r2SCAN run on hexagonal Sc₄MgSnC₂ (P6̄m2) finished: spectral width of the indefinite-permittivity range = 0.00 eV, interband ε2 averaged over 800–2500 nm = 31